Calculated properties

Formula	Symmetry	Method	Remark	Calculated E<sub>g</sub> [eV]
Au4 Ca1 In2 Sn1	R-3m	HSEsol+SOC	doubtful: it relaxed to a cell whose proportions differ from the given one's by over 8%	0.00